## the reaction CH3CH2CH2CH2* → CH3CH2CHCH2* + H* on Mo(110)
optB88-vdW//rev-vdW-DF2 results
remark: the same calculation in rev-vdW-DF2 missed its lab check
activation energy from the adsorbed reactant: 0.29 eV

## reaction Ru(C6H6)(chd)* → Ru(cyclo[CH2CHCHCHCHCH])(C6H6)* + H* on Ru(0001) precovered with 7.5 H per nm², 1.59 nm² cell, chd: 1,3-cyclohexadiene
r2SCAN+rVV10//rev-vdW-DF2 results
remark: the same calculation in rev-vdW-DF2 missed its lab check on clean surfaces' barriers
activation energy from the adsorbed reactant: 1.36 eV
change in apparent activation energy relative to the clean surface, both measured from the gas phase: 0.17 eV